First-principles data

- Al2(CN2)C (P-4m2): evGW0 from r2SCAN smallest direct gap from eigenvalue self-consistent GW0 4.07 eV
- tetragonal Ga<sub>2</sub>SiS (I-42d): evGW0 from r2SCAN smallest direct gap from eigenvalue self-consistent GW0 2.46 eV
- tetragonal BeCdGe<sub>2</sub>As<sub>4</sub> (I-4): evGW0 from r2SCAN smallest direct gap from eigenvalue self-consistent GW0 1.26 eV
- trigonal CaAs<sub>2</sub>O<sub>6</sub> (P-31m): evGW0 from r2SCAN smallest direct gap from eigenvalue self-consistent GW0 7.51 eV
- cubic beryllium telluride (F-43m): evGW0 from r2SCAN smallest direct gap from eigenvalue self-consistent GW0 5.16 eV [experiment: smallest direct gap = 4.1 eV (zinc blende, 300 K, optical reflection)]